Simulation summary

Task: estimate the DFT (r2SCAN) result for Ag<sub>2</sub>LaSn<sub>2</sub> (P4/nmm, #129).
Answer: resistivity times mean free path along worst axis 27.5 ×10⁻¹⁶ Ω m²

Task: estimate the DFT (r2SCAN) result for BiIn<sub>2</sub>La<sub>8</sub> (C2/m, #12).
Answer: resistivity times mean free path along worst axis 33.0 ×10⁻¹⁶ Ω m²